Computed values

Q: What does r2SCAN+rVV10 give for the reaction O-H* + LaCp3 → O-La(C5H5)2* + CpH (first ligand exchange) on SiO$_2$(101) (α-cristobalite, 4.9 single silanols/nm²) (lateral cell size 1.63 nm²) (remark: this method missed its lab check on barriers)?
A: The activation energy E$_a$ measured from the adsorbed state is 0.72 eV, the E$_{TS}$ relative to the separated reactants is -0.90 eV and the transition-state energy relative to the adsorbed products is 0.44 eV.

Task: estimate the RPBE//r2SCAN+rVV10 result for the etch step (*Ge)2(*GeH)GeCl + Cl(g) → (*Ge)2GeCl2 + *GeH• (Cl• breaking the Ge-Ge dimer bond) on H-terminated Ge(100)-(2×1), one H per dimer atom (A = 1.28 nm² per surface cell) (remark: r2SCAN+rVV10 missed its lab check on barriers; a barrierless path may exist; a lower path may exist; its electronic state is in doubt; semilocal DFT tends to lower or remove radicals' barriers; the etchant has already bound at the start; the saddle may be that of another motion).
Answer: E$_a$ (relative to an intermediate) 0.24 eV and overall activation energy, taken as the largest climb from any state to a later one 0.24 eV